Formula, Method, Remark, Result
"crystalline Ru3Ir gate electrode on amorphous HfO2, with 4.5 interfacial O atoms per nm²", r²SCAN, a learned potential made the glass, separated-electrode WF 5.904 eV; work per unit area to separate the interface without relaxation 1.900 J m-2
Cm B4C(010) on R3m GeTe(11-20), r²SCAN+rVV10 with HSE06 band edges, -, hole barrier from B4C into GeTe -2.05 eV; electron barrier from GeTe into B4C 1.03 eV